DFT results

Formula; Space group; System; Theory; Remark; Result
MoP; P-6m2; free-standing 1.13 nm thick (11-20) film, 7 atomic layers, with 5.6 N atoms/nm² adsorbed in an ordered layer on the top face, 300 K, current along [0001]; r2SCAN meta-GGA; "not checked against measurements; magnetic here, unlike the bulk, perhaps spuriously; functionals differ widely on its moments"; "ballistic conductance normalised to width 6.08 G₀/nm; Sharvin conductance per unit area 0.416 ×10¹⁵ S/m²; ballistic conductance per unit area relative to bulk 0.567; conductivity normalised by its bulk value at the same constant τ 0.248; relative contribution of the majority spin channel to the total ballistic conductance 54 %; fraction of the adsorbate-free film's ballistic conductance along the same lattice direction 0.900"
PtAl2; Fm-3m, cubic; unsupported 0.49-nm-thick nanosheet with (100) faces, made, 3 atomic layers, Al-terminated on both sides, T = 300 K, transport along [001]; PBEsol + non-self-consistent spin-orbit coupling on rescaled r²SCAN geometries; not checked against measurements; "Sharvin conductance per unit width with E_F shifted by -0.2 eV 4.63 G₀/nm; Sharvin conductance per unit width with E_F shifted by -0.1 eV 4.73 G₀/nm; Sharvin conductance per unit width with E_F shifted by +0.1 eV 4.54 G₀/nm; Sharvin conductance per unit width with E_F shifted by +0.2 eV 4.37 G₀/nm"
NbSi2; P6_222, hexagonal; unsupported 2.2-nm-thick nanosheet with (0001) faces, made, 10-layer slab at 300 K, current in the [11-20] direction; RPBE on rescaled r²SCAN geometries; not checked against measurements; "ballistic conductance normalised to width 10.3 G₀/nm; Sharvin conductance per unit area 0.362 ×10¹⁵ S/m²; ballistic conductance per unit area relative to bulk 1.02; conductivity normalised by its bulk value at the same constant τ 0.690"
Ni2Si; Pnma; free-standing 0.74 nm thick (100) film, 18 atomic layers, both faces Ni-terminated and cut 0.63 Å above the next Ni layer, 300 K, current along [001]; PBEsol on rescaled r²SCAN geometries; not checked against measurements; "Sharvin conductance per unit width with E_F shifted by -0.2 eV 5.05 G₀/nm; Sharvin conductance per unit width with E_F shifted by -0.1 eV 5.19 G₀/nm; Sharvin conductance per unit width with E_F shifted by +0.1 eV 4.97 G₀/nm; Sharvin conductance per unit width with E_F shifted by +0.2 eV 4.95 G₀/nm"
NbP; I4_1md, tetragonal; unsupported 0.66-nm-thick nanosheet with (112) faces, made, asymmetric slab of 6 atomic layers, ordered H adlayer of 3.4 atoms/nm² on the Nb-terminated top surface, T = 300 K, transport along [1-10]; PBEsol on rescaled r²SCAN geometries; not checked against measurements; "Sharvin conductance per unit width with E_F shifted by -0.2 eV 1.78 G₀/nm; Sharvin conductance per unit width with E_F shifted by -0.1 eV 2.22 G₀/nm; Sharvin conductance per unit width with E_F shifted by +0.1 eV 3.88 G₀/nm; Sharvin conductance per unit width with E_F shifted by +0.2 eV 3.88 G₀/nm"
CuAl2; I4/mcm, tetragonal; unsupported 0.75-nm-thick nanosheet with (101) faces, made, 12 atomic layers, Al termination top and bottom, bulk-truncated d_12(Al–Cu) = 0.34 Å, ordered F adatoms (4.3 nm⁻²) on the top face only, 300 K, I ∥ [1-1-1]; RPBE on rescaled r²SCAN geometries; not checked against measurements; "ballistic conductance normalised to width 5.76 G₀/nm; Sharvin conductance per unit area 0.585 ×10¹⁵ S/m²; ballistic conductance per unit area relative to bulk 0.602; conductivity normalised by its bulk value at the same constant τ 0.310; fraction of the adsorbate-free film's ballistic conductance along the same lattice direction 0.919"
Ta2Si; I4/mcm, tetragonal; unsupported 0.39-nm-thick nanosheet with (101) faces, made, atomic layers: 6, termination: Ta on Si (both faces), unrelaxed first interlayer spacing: 0.34 Å, temperature: 300 K, current direction: [1-1-1]; RPBE on rescaled r²SCAN geometries; not checked against measurements; "Sharvin conductance per unit width with E_F shifted by -0.2 eV 3.40 G₀/nm; Sharvin conductance per unit width with E_F shifted by -0.1 eV 2.84 G₀/nm; Sharvin conductance per unit width with E_F shifted by +0.1 eV 2.00 G₀/nm; Sharvin conductance per unit width with E_F shifted by +0.2 eV 1.92 G₀/nm"
ZrSi2; Cmcm, orthorhombic; unsupported 3.22-nm-thick nanosheet with (010) faces, made, atomic layers: 21, termination: Si on Zr (both faces), unrelaxed first interlayer spacing: 2.14 Å, temperature: 300 K, current direction: [001]; r2SCAN meta-GGA; not checked against measurements; "ballistic conductance normalised to width 16.0 G₀/nm; Sharvin conductance per unit area 0.384 ×10¹⁵ S/m²; ballistic conductance per unit area relative to bulk 1.03; conductivity normalised by its bulk value at the same constant τ 0.916"
Al3Sc; Pm-3m, cubic; unsupported 1.3-nm-thick nanosheet with (110) faces, made, 9-atomic-layer slab, Al termination on both surfaces, ordered F overlayer adsorbed on the upper one at a coverage of 4.2 atoms/nm², 300 K, current ∥ [001]; r2SCAN meta-GGA; not checked against measurements; "Sharvin conductance per unit width with E_F shifted by -0.2 eV 9.54 G₀/nm; Sharvin conductance per unit width with E_F shifted by -0.1 eV 10.1 G₀/nm; Sharvin conductance per unit width with E_F shifted by +0.1 eV 8.70 G₀/nm; Sharvin conductance per unit width with E_F shifted by +0.2 eV 8.22 G₀/nm"
NbAs; I4_1md, tetragonal; unsupported 1.13-nm-thick nanosheet with (112) faces, made, asymmetric slab of 10 atomic layers, ordered H adlayer of 3.2 atoms/nm² on the Nb-terminated top surface, T = 300 K, transport along [11-1]; r2SCAN meta-GGA; "not checked against measurements; magnetic here, unlike the bulk, perhaps spuriously; functionals differ widely on its moments; very sensitive to the Fermi level"; "ballistic conductance normalised to width 0.928 G₀/nm; Sharvin conductance per unit area 0.0635 ×10¹⁵ S/m²; ballistic conductance per unit area relative to bulk 2.14; conductivity normalised by its bulk value at the same constant τ 1.11; relative contribution of the majority spin channel to the total ballistic conductance 89 %; fraction of the adsorbate-free film's ballistic conductance along the same lattice direction 0.876"
Au; Fm-3m, cubic; unsupported 1.19-nm-thick nanosheet with (111) faces, made, 5 atomic planes, ordered array of 6.8 H adatoms per nm² on the upper surface, at 300 K, current flow in the [1-21] direction; PBEsol on rescaled r²SCAN geometries; not checked against measurements; "Sharvin conductance per unit width with E_F shifted by -0.2 eV 10.6 G₀/nm; Sharvin conductance per unit width with E_F shifted by -0.1 eV 10.7 G₀/nm; Sharvin conductance per unit width with E_F shifted by +0.1 eV 10.2 G₀/nm; Sharvin conductance per unit width with E_F shifted by +0.2 eV 10.9 G₀/nm"
PdSi; Pnma, orthorhombic; unsupported 0.86-nm-thick nanosheet with (010) faces, made, 5-layer slab at 300 K, current in the [100] direction; PBEsol on rescaled r²SCAN geometries; not checked against measurements; "Sharvin conductance per unit width with E_F shifted by -0.2 eV 5.95 G₀/nm; Sharvin conductance per unit width with E_F shifted by -0.1 eV 6.08 G₀/nm; Sharvin conductance per unit width with E_F shifted by +0.1 eV 5.10 G₀/nm; Sharvin conductance per unit width with E_F shifted by +0.2 eV 4.22 G₀/nm"